single ruthenium adatom on W(110) whose surface layer is a quarter Pd
functional: transition-state theory on PBEsol with r2SCAN+rVV10's prefactor
remark: not checked against measurements; the added element's arrangement is assumed; the prefactor is assumed, and may be tenfold off
k_ex per path, adatom ↔ surface atom (T = 25 °C): 3.4e-16 s⁻¹
k_ex per path, adatom ↔ surface atom (T = 100 °C): 1.3e-10 s⁻¹
k_ex per path, adatom ↔ surface atom (T = 250 °C): 0.00031 s⁻¹
k_ex per path, adatom ↔ surface atom (T = 400 °C): 1.1 s⁻¹

single Cu adatom on Cu(111) with 25% of the surface-layer atoms replaced by Sn
functional: transition-state theory on PBEsol with r2SCAN+rVV10's prefactor
remark: not checked against measurements; the added element's arrangement is assumed; the prefactor is assumed, and may be tenfold off
k_ex per path, adatom ↔ surface atom (T = 25 °C): 7.3e-05 s⁻¹
k_ex per path, adatom ↔ surface atom (T = 100 °C): 0.16 s⁻¹
k_ex per path, adatom ↔ surface atom (T = 250 °C): 990 s⁻¹
k_ex per path, adatom ↔ surface atom (T = 400 °C): 130000 s⁻¹